| crystal | space group | theory | remark | result |
|---|---|---|---|---|
| K₂HoYTe₄ | P2/m | r²SCAN+rVV10 | - | density of states effective mass for electrons 1.2 m_e; effective density of states for electrons at T = 300 K 3.2e+19 cm⁻³; CB1–CB2 separation 0.01 eV; hole mass 0.52 m_e; valence band DOS mass 1.0 m_e; effective density of states in the valence band at 300 K 2.5e+19 cm⁻³ |
| Ba₂DyUO₆ | I4/m | HSE | 4f levels left out | calculated minimum direct energy gap 4.01 eV |